Computed values

Task: estimate the r2SCAN meta-GGA result for Si3C (P-4m2) (+3.6% biaxial strain in the (001) plane) (remark: without LO-TO splitting).
Answer: ω$_{max}$(Γ) 591 cm⁻¹

Q: What does DFT (PBE) give for ordered PbS$_{0.2}$Te$_{0.8}$ (I4/mmm) (remark: without LO-TO splitting)?
A: The ω$_{max}$(Γ) is 175 cm⁻¹.